First-principles data

- hydroxylated (-111) surface of monoclinic HfO2 with 2.3 terminal and 2.3 bridging OH groups per nm², C atom (in C9H21HfO3; bonded to 3 H and C; one of 6 alike) of the adsorbed product of the step O-H* + Hf(OiPr)4 → O-Hf(OiPr)3* + iPrOH, at a coverage of 0.76/nm²: PBEsol ΔSCF on r²SCAN+rVV10 geometries (remark: not checked against measurements; the product may have lower forms) core-level C 1s binding-energy shift (relative to C bonded to 3 H and C in gaseous Hf(OiPr)4) -0.31 eV
- amorphous HfO2 on amorphous In3GaZn2O8, O atom (bonded to 3 Hf at 2.12 to 2.34 Å; 3.5 Å from the defect's centre; 2.1 Å into the amorphous HfO2 from the interface) at an O vacancy (charge +2; 4.4 Å into the amorphous HfO2 from the interface) in a stack: r²SCAN ΔSCF on HSE06 geometries (remark: atoms' shifts narrowly missed their lab check; one small model of the interface; includes a wider rearrangement of the stack; atoms move off their sites; the defect has rebonded away from its first site; includes this model's interface dipole) core-level O 1s binding-energy shift (relative to the mean line inside the amorphous In3GaZn2O8 without the defect) 0.18 eV
- an adlayer of NO on Ni/Si-terminated NiSi(111), 1.16 nm² cell: RPBE//rev-vdW-DF2 (remark: not checked against measurements; the surface itself rearranges; at best metastable in rev-vdW-DF2; the program warned about an electronic state) mean adsorption energy per adsorbate (negative if bound) (13.0 per nm²) -0.69 eV
- cyclo[CCHCHCHCHCH]* → cyclo[CCCHCHCHCH]* + H* on Ru/Si-terminated CsCl-type RuSi(110): harmonic transition-state theory on r²SCAN+rVV10//rev-vdW-DF2 (remark: the same calculation in rev-vdW-DF2 missed its lab check on barriers) log10 of the forward rate constant in s⁻¹ (200 °C) 3.9, log10 of the forward rate constant in s⁻¹ (300 °C) 5.6, log10 of the forward rate constant in s⁻¹ (400 °C) 6.7, log10 of the backward rate constant in s⁻¹ (300 °C, per site at unit coverages) 9.3